r²SCAN predicts that Fe3Sn7 (Im-3m) has an EFG tensor eigenvalue Vzz for Fe of -1.62 ×10²¹ V/m² and a Fe quadrupolar asymmetry parameter ηQ of 0.00.